Calculated properties

Hf2RhPd (No. 12) by DFT-r2SCAN -> rhodium electric field gradient (Vzz) 6.67 ×10²¹ V/m², asymmetry parameter of the electric field gradient at Rh 0.16, palladium electric field gradient (Vzz) 7.01 ×10²¹ V/m², asymmetry parameter of the electric field gradient at Pd 0.52, absolute value of the nuclear quadrupole coupling constant of palladium 112 MHz, highest Pd NQR frequency 32.0 MHz
La5Sb2NSe (No. 123) by r2SCAN+rVV10 -> antimony electric field gradient (Vzz) -0.39 ×10²¹ V/m², asymmetry parameter of the electric field gradient at Sb 0.00, absolute value of the nuclear quadrupole coupling constant of antimony 5.15 MHz, highest Sb NQR frequency 1.55 MHz, nitrogen electric field gradient (Vzz) 6.06 ×10²¹ V/m², asymmetry parameter of the electric field gradient at N 0.00
ScW4Mo5 (No. 123) by DFT-r2SCAN -> scandium electric field gradient (Vzz) -0.02 ×10²¹ V/m²
Mg2Ag9Sn (P4/mmm) by DFT-r2SCAN -> magnesium electric field gradient (Vzz) 0.29 ×10²¹ V/m², asymmetry parameter of the electric field gradient at Mg 0.00, absolute value of the nuclear quadrupole coupling constant of magnesium 1.41 MHz, highest Mg NQR frequency 0.423 MHz